Simulation summary

crystal & system & theory & d(Cd–O_carboxyl) [Å] & shortest cadmium–water bond length [Å] & Cd–H2O bond length (max) [Å] \\
\hline
[Cd(C2H3O2)(H2O)6]+ in aqueous media & pentagonal bipyramidal, singlet, ligand bound by 1 carboxyl O; ligand, in any protonation state: acetate & B3LYP-D4/C-PCM with no outer waters & 2.249 & 2.331 & 2.540 \\